When InBa2SbS5 in Cmc2_1 (constrained to the Ba2InSbSe5 lattice) is calculated with PBEsol, the avg. NN distance r_NN is 2.687 Å and the mean first-shell distance ⟨R⟩ for the S site is 2.670 Å. We ran PBE on AlAuMg in F-43m (constrained to the LuAuAl lattice) and found that its avg. NN distance r_NN is 2.822 Å and its average distance from the Mg site to its 4 nearest neighbors is 2.822 Å. When Na2O in Pn-3m (constrained to the Ag2O lattice) is calculated with PBE, the avg. NN distance r_NN is 2.083 Å and the average distance from the Na site to its 2 nearest neighbors is 2.083 Å. We ran LDA on CoFe2YH6 in Amm2 (constrained to the YV2CoH6 lattice) and found that its avg. NN distance r_NN is 1.693 Å and its mean first-shell distance ⟨R⟩ for the Fe site is 1.829 Å. We ran PBEsol on K3AgCr2O8 in P-3m1 (on the lattice of K3NaCr2O8) and found that its avg. NN distance r_NN is 1.918 Å and its average distance from the Ag site to its 6 nearest neighbors is 2.343 Å. When ZnHgS2 in P3m1 (constrained to the HgZnSe2 lattice) is calculated with PBE, the avg. NN distance r_NN is 2.529 Å and the average distance from the S site to its 4 nearest neighbors is 2.601 Å. When CoAgP4 in P21/c (on the lattice of CoAgAs4) is calculated with PBE, the avg. NN distance r_NN is 2.292 Å and the average distance from the P site to its 4 nearest neighbors is 2.462 Å. We ran r²SCAN on a sheet of ZnSnS2 and found that its avg. NN distance r_NN is 2.423 Å, its vertical height h between the lowest and highest atoms is 4.777 Å, its a-axis length is 3.827 Å and its average distance from the S site to its 3 nearest neighbors is 2.423 Å. When Sn2TiHfS8 in C2/m (+1.5% [100]/[010] shear strain) is calculated with r²SCAN, the avg. NN distance r_NN is 2.497 Å, the shortest Hf–X distance (X in the first shell) is 2.531 Å and the maximum first-shell bond length around hafnium is 2.582 Å. When CrWO6 in P4/mmm (-3% biaxial strain in (001), no Poisson relaxation) is calculated with r²SCAN, the avg. NN distance r_NN is 1.786 Å, the shortest W–X distance (X in the first shell) is 1.848 Å and the maximum first-shell bond length around tungsten is 1.872 Å. When HfPbO3 in Pm-3m (constrained to the PbTiO3 lattice) is calculated with PBE, the avg. NN distance r_NN is 2.149 Å and the average distance from the Hf site to its 6 nearest neighbors is 1.984 Å. We ran PBE on KYAg8 in C2/m (-4.5% biaxial strain in the (001) plane, other dimensions held) and found that its avg. NN distance r_NN is 2.775 Å, its shortest Y–X distance (X in the first shell) is 2.999 Å and its maximum first-shell bond length around yttrium is 3.821 Å. We ran PBE on Ge15Si in P3m1 (+2.4% biaxial strain in the (0001) plane, other dimensions held) and found that its avg. NN distance r_NN is 2.514 Å, its shortest Si–X distance (X in the first shell) is 2.473 Å and its maximum first-shell bond length around silicon is 2.517 Å. When LaFe3Sn2 in P6/mmm (+1.6% biaxial strain in the (0001) plane, other dimensions held) is calculated with PBE, the avg. NN distance r_NN is 2.792 Å, the shortest Sn–X distance (X in the first shell) is 2.688 Å and the maximum first-shell bond length around tin is 2.688 Å. When CdZnSi2O6 in Cm (+1.5% biaxial strain in (010), no Poisson relaxation) is calculated with PBEsol, the avg. NN distance r_NN is 1.846 Å, the shortest Zn–X distance (X in the first shell) is 1.951 Å and the maximum first-shell bond length around zinc is 2.006 Å. We ran PBE on AlRu in P-6m2 (constrained to the AgAl lattice) and found that its avg. NN distance r_NN is 2.804 Å and its average distance from the Ru site to its 12 nearest neighbors is 2.885 Å. We ran PBEsol on a sheet of NiFeO4 and found that its avg. NN distance r_NN is 1.855 Å, its vertical height h between the lowest and highest atoms is 1.894 Å, its a-axis length is 2.778 Å, its b is 4.846 Å and its average distance from the Fe site to its 6 nearest neighbors is 1.860 Å. We ran PBEsol on Ga2InAs2Sb in I-4m2 (+1.2% [110]/[001] shear strain) and found that its avg. NN distance r_NN is 2.536 Å, its shortest Sb–X distance (X in the first shell) is 2.617 Å and its maximum first-shell bond length around antimony is 2.625 Å. When SiGe3C4 in P-43m (+2% axial strain along [001] at fixed cross-section) is calculated with PBEsol, the avg. NN distance r_NN is 1.940 Å, the shortest C–X distance (X in the first shell) is 1.913 Å and the maximum first-shell bond length around carbon is 1.985 Å. We ran PBEsol on a sheet of GeSe and found that its avg. NN distance r_NN is 2.505 Å, its vertical height h between the lowest and highest atoms is 2.641 Å, its a-axis length is 3.943 Å, its b is 4.069 Å and its average distance from the Se site to its 3 nearest neighbors is 2.612 Å. When Cd5Se2Te3 in R3m (+2.25% [1-100]/[11-20] shear strain) is calculated with PBE, the avg. NN distance r_NN is 2.753 Å, the shortest Se–X distance (X in the first shell) is 2.684 Å and the maximum first-shell bond length around selenium is 2.761 Å. When NiRu5 in P-6m2 (constrained to the Ru5Pt lattice) is calculated with PBEsol, the avg. NN distance r_NN is 2.645 Å and the average distance from the Ni site to its 12 nearest neighbors is 2.672 Å. When WTaCN in Pmm2 (+2% biaxial strain in (001), no Poisson relaxation) is calculated with PBEsol, the avg. NN distance r_NN is 2.231 Å, the shortest Ta–X distance (X in the first shell) is 2.240 Å and the maximum first-shell bond length around tantalum is 2.246 Å. We ran rev-vdW-DF2 on GeBiSbTe4 in R3m (+3% shear strain between [1-100] and [11-20]) and found that its avg. NN distance r_NN is 2.994 Å, its shortest Sb–X distance (X in the first shell) is 3.018 Å and its maximum first-shell bond length around antimony is 3.175 Å. We ran PBE on SnTi2Sr3O9 in P4/mmm (+2.4% axial strain along [100] at fixed cross-section) and found that its avg. NN distance r_NN is 2.149 Å, its shortest O–X distance (X in the first shell) is 1.940 Å and its maximum first-shell bond length around oxygen is 2.093 Å. When VAlAg4O6 in F222 (constrained to the Na4AlVO6 lattice) is calculated with PBE, the avg. NN distance r_NN is 2.015 Å and the average distance from the Ag site to its 6 nearest neighbors is 2.391 Å. When SnCoAu2 in Fm-3m (constrained to the Au2PdSn lattice) is calculated with PBEsol, the avg. NN distance r_NN is 2.832 Å and the average distance from the Co site to its 8 nearest neighbors is 2.832 Å. When CoMn3Si4 in R3 (-3% axial strain along [0001] at fixed cross-section) is calculated with PBE, the avg. NN distance r_NN is 2.265 Å, the shortest Co–X distance (X in the first shell) is 2.217 Å and the maximum first-shell bond length around cobalt is 2.751 Å. We ran PBEsol on Ti5C2N3 in R-3m (+2% biaxial strain in the (0001) plane, other dimensions held) and found that its avg. NN distance r_NN is 2.135 Å, its shortest Ti–X distance (X in the first shell) is 2.127 Å and its maximum first-shell bond length around titanium is 2.176 Å. We ran PBEsol on Ta3Ti3C4Si2 in P3m1 (+4.5% biaxial strain in (10-10), no Poisson relaxation) and found that its avg. NN distance r_NN is 2.262 Å, its shortest Ta–X distance (X in the first shell) is 2.168 Å and its maximum first-shell bond length around tantalum is 2.278 Å. We ran PBE on NiRu2Co in P-6m2 (constrained to the MoRu2Ni lattice) and found that its avg. NN distance r_NN is 2.627 Å and its average distance from the Co site to its 12 nearest neighbors is 2.674 Å. When TiHfMgO5 in Amm2 (-3% biaxial strain in (100), no Poisson relaxation) is calculated with PBEsol, the avg. NN distance r_NN is 1.911 Å, the shortest Ti–X distance (X in the first shell) is 1.780 Å and the maximum first-shell bond length around titanium is 2.112 Å.